First-principles data

DFT-PBEsol predicts that Al7GaP3As4Sb [No. 6] has a formation energy from the elements of -0.41 eV/atom.
PET-OMAD-S+D3(BJ) (machine-learned potential) gives RbGaPH [No. 186] a formation energy from the elements of -0.41 eV/atom.
DFT (LDA) predicts that Na2RuCl6 [R-3] (remark: doubtful: it includes the strain energy of another functional's geometry) has a formation energy from the elements of -1.25 eV/atom.
DFT (LDA) gives Ag2CuSn [No. 123] a formation energy from the elements of 0.07 eV/atom.
DFT (LDA) gives In2Ga4PSb5 [No. 156] a formation energy from the elements of -0.12 eV/atom.
RPA@r2SCAN predicts that Ni3C [No. 167] has a formation energy from the elements of 0.13 eV/atom. Measurements on Ni3C (hexagonal, R-3c) find a formation enthalpy of 0.0933 eV/atom (298 K).
DFT-r2SCAN gives Ti3C2 [No. 164] a formation energy from the elements of -0.90 eV/atom.
MS1 gives MgMoO4 [Cmcm] (remark: doubtful: it includes the strain energy of another functional's geometry) a formation energy from the elements of -2.38 eV/atom. Measurements on MgMoO4 (C2/m) find a formation enthalpy of -1400.1 kJ/mol (298 K).
PET-MAD-S 1.6 (machine-learned potential) predicts that AlRh6Si4 [No. 187] has a formation energy from the elements of -0.76 eV/atom.
WC gives Ni2B [No. 12] (remark: doubtful: it includes the strain energy of another functional's geometry) a formation energy from the elements of -0.36 eV/atom. Measurements on Ni2B (tetragonal, I4/mcm) find a formation enthalpy of -63.8 kJ/mol (298 K).
DFT-r2SCAN gives Cr2CoAl3 [No. 123] (remark: not the ground state) a formation energy from the elements of -0.24 eV/atom.
DFT-HSE06 predicts that MgZrF6 [No. 148] has a formation energy from the elements of -3.88 eV/atom.
r2SCAN+rVV10 predicts that Co2AgSn4 [No. 166] has a formation energy from the elements of 0.04 eV/atom.
PET-OMat-S (machine-learned potential) predicts that Hf2IrNi3 [R-3m] has a formation energy from the elements of -0.62 eV/atom.
PET-OMat-S (machine-learned potential) predicts that NaAgYInI6 [R3] has a formation energy from the elements of -1.07 eV/atom.
DFT-r2SCAN gives CsLi5Bi2 [No. 156] a formation energy from the elements of -0.58 eV/atom.